First-principles data

The neutral Sn vacancy (VSn) (site 2 of 4) in monoclinic CGe7Si4Sn4 (Pm) (32-atom host supercell) was studied in rMS-RPBEl, where its electronic DOS in a window of about ±0.4 eV centered on the Fermi energy equals 0.214 states/eV per atom.